formula & symmetry & system & theory & remark & log10 of the vacancies per host atom needed to trap half of the B (100 °C) & log10 of the vacancies per host atom needed to trap half of the B (400 °C) & log10 of the vacancies per host atom needed to trap half of the B (800 °C) \\
\hline
Ni2Si & Pnma, no. 62 & B trapped at a vacancy of Ni, energetically most favorable Ni site & r²SCAN+rVV10 on rescaled r²SCAN geometries & not checked against measurements; includes the vacancy's move to another kind of site & -12.0 & -6.9 & -4.5 \\
N3Nb4 & I4/mmm, no. 139 & B trapped at a vacancy of Nb, energetically most favorable Nb site & RPBE on rescaled r²SCAN geometries & not checked against measurements; a site further from the vacancy may bind it more & -0.2 & -0.5 & -0.7 \\